At the r²SCAN+D4 level, a sheet of In2Po5 (C2/m) (2 layers) shows a CBM depth below vacuum of 3.89 eV. At the r2SCAN level, the (10-10) face of hexagonal AlAs3In2 (P63mc) (7.3-Å-thick slab) shows a CBM depth below vacuum of 3.87 eV. According to HSE06, the (100) face of tetragonal As2In5PSb2 (I-4m2) (6.6-Å-thick slab) has a CBM depth below vacuum of 4.27 eV. According to PBEsol, the (010) face of monoclinic Br2H2O2PbSr (Cm) (4.0-Å-thick slab) has a CBM depth below vacuum of 2.55 eV.